* a-HfO2 slab with 6.7 surface OH per nm², inhibitor layer of bis(dimethylamino)dimethylsilane (bound by SiMe2(NMe2)2 + H* → SiC4H12N* + C2H7N), surface cell area 1.19 nm², 0.8 molecules nm⁻²: r2SCAN+rVV10 (remark: one patch of a glass that a learned potential made; sensitive to the site) mean surface-adsorbate Si-O bond length 1.62 Å, mean Bader charge summed over the atoms of a molecule's largest adsorbed fragment 0.89 e, supercell dipole moment change from the uninhibited surface, positive when the positive end points to the vacuum 0.16 e Å
* a-SiO2 slab with 4.1 surface OH per nm², inhibitor layer of (diethylamino)trimethylsilane (bound by SiMe3(NEt2) + H* → SiC3H9* + C4H11N), surface cell area 1.45 nm², 0.7 molecules nm⁻²: r2SCAN+rVV10 (remark: one patch of a glass that a learned potential made; the slab has a lower form) mean surface-adsorbate Si-O bond length 1.65 Å, mean Bader charge summed over the atoms of a molecule's largest adsorbed fragment 0.89 e, supercell dipole moment change from the uninhibited surface, positive when the positive end points to the vacuum 0.07 e Å
* amorphous Al2O3 with 7.2 OH per nm², inhibitor layer of methoxytrimethylsilane (bound by SiMe3(OMe) + H* → SiC3H9* + CH4O), 1.11 nm² cell, 0.9 molecules per nm²: r2SCAN+rVV10 (remark: one patch of a glass that a learned potential made; sensitive to the site; the slab has a lower form; this layer may not form) mean surface-adsorbate Si-O bond length 1.62 Å, mean Bader charge summed over the atoms of a molecule's largest adsorbed fragment 0.82 e, supercell dipole moment change from the uninhibited surface, positive when the positive end points to the vacuum -0.11 e Å